DFT results

DFT-r2SCAN predicts that Si-doped Σ3 (112)[1-10] symmetric tilt grain boundary in bcc Mo (area per solute atom of 0.73 nm²) (remark: not checked against measurements) has a free-surface segregation energy from a substitutional site in bulk Mo (negative if bound) (solute left where the cleavage finds it) of -1.41 eV.